{"formula": "BaSrAl2Si2 (barium strontium aluminum silicide)", "sg": "P-3m1", "xc": "r²SCAN", "avg. Im ε_inter for λ from 800 to 2500 nm": 8.2}
{"formula": "LaZn2GaGe (lanthanum zinc gallium germanide)", "sg": "P4/nmm", "xc": "r²SCAN", "avg. Im ε_inter for λ from 800 to 2500 nm": 37}
{"formula": "Y3Zn3Al8", "sg": "Immm", "xc": "r²SCAN", "avg. Im ε_inter for λ from 800 to 2500 nm": 47}
{"formula": "La2Ir4CuGe3 (lanthanum iridium copper germanide)", "sg": "P-4m2", "xc": "r²SCAN", "avg. Im ε_inter for λ from 800 to 2500 nm": 30}
{"formula": "FeCo2SnN", "sg": "P4/mmm", "xc": "r²SCAN", "avg. Im ε_inter for λ from 800 to 2500 nm": 23}
{"formula": "Rh-Ir compound RhIr", "sg": "P4/mmm", "xc": "r²SCAN", "avg. Im ε_inter for λ from 800 to 2500 nm": 60}
{"formula": "HfTi2AlN (hafnium titanium aluminum nitride)", "sg": "Cmcm", "xc": "r²SCAN", "avg. Im ε_inter for λ from 800 to 2500 nm": 24}
{"formula": "SrLaPd2Sb2 (strontium lanthanum palladium antimonide)", "sg": "P63/mmc", "xc": "r²SCAN+rVV10", "avg. Im ε_inter for λ from 800 to 2500 nm": 14}
{"formula": "Y2Pt3GaSi4 (yttrium platinum gallium silicide)", "sg": "P-4m2", "xc": "r²SCAN", "avg. Im ε_inter for λ from 800 to 2500 nm": 24}
{"formula": "VMo4Si3 (vanadium molybdenum silicide)", "sg": "I4/mcm", "xc": "r²SCAN", "avg. Im ε_inter for λ from 800 to 2500 nm": 60}
{"formula": "LaYRu", "sg": "P21/c", "xc": "r²SCAN", "avg. Im ε_inter for λ from 800 to 2500 nm": 34}
{"formula": "Th-Sn compound Th5Sn4", "sg": "P63/mcm", "xc": "r²SCAN", "avg. Im ε_inter for λ from 800 to 2500 nm": 37}
{"formula": "Rh2LaAsP", "sg": "P4/nmm", "xc": "r²SCAN", "avg. Im ε_inter for λ from 800 to 2500 nm": 32}
{"formula": "Y-Ag-Al compound Y2Ag3Al5", "sg": "Ibam", "xc": "r²SCAN", "avg. Im ε_inter for λ from 800 to 2500 nm": 31}
{"formula": "Hf4PTe5", "sg": "C2/m", "xc": "r²SCAN+rVV10", "avg. Im ε_inter for λ from 800 to 2500 nm": 11}
{"formula": "MgRh6Ga5", "sg": "Immm", "xc": "r²SCAN", "avg. Im ε_inter for λ from 800 to 2500 nm": 19}
{"formula": "MoRhIr4", "sg": "Cmmm", "xc": "r²SCAN", "avg. Im ε_inter for λ from 800 to 2500 nm": 87}
{"formula": "K2Sc2Bi2Se (potassium scandium bismuth selenide)", "sg": "I4/mmm", "xc": "r²SCAN+rVV10", "avg. Im ε_inter for λ from 800 to 2500 nm": 6.0}
{"formula": "Ti-Ni-Pd compound Ti2NiPd6", "sg": "Fmmm", "xc": "r²SCAN", "avg. Im ε_inter for λ from 800 to 2500 nm": 43}
{"formula": "ZrMoSi (zirconium molybdenum silicide)", "sg": "Pmmn", "xc": "r²SCAN", "avg. Im ε_inter for λ from 800 to 2500 nm": 37}
{"formula": "PrB6 (praseodymium boride)", "sg": "Pm-3m", "xc": "r²SCAN", "avg. Im ε_inter for λ from 800 to 2500 nm": 1.8}
{"formula": "Fe2ZrSiP", "sg": "I4mm", "xc": "r²SCAN", "avg. Im ε_inter for λ from 800 to 2500 nm": 32}
{"formula": "BaCaAuTe3", "sg": "Cmcm", "xc": "r²SCAN+rVV10", "avg. Im ε_inter for λ from 800 to 2500 nm": 8.8}
{"formula": "Co2GeP", "sg": "P21/c", "xc": "r²SCAN", "avg. Im ε_inter for λ from 800 to 2500 nm": 22}